Computed values

Calculations on W thermal ALD on W(110) with WCl₆ as the precursor and H₂ as the co-reactant (doses: 10 Pa for 2 s then 100 Pa for 10 s, with 5 s purges) with a mean-field microkinetic model on RPBE//rev-vdW-DF2 (worse than guessing on published processes) (remark: this model missed its lab check; depends on steps whose barriers are unknown; self-limited growth) yield a net per-cycle W growth at 300 °C of 0.33 atoms/nm² and a net per-cycle W growth at 400 °C of 0.36 atoms/nm².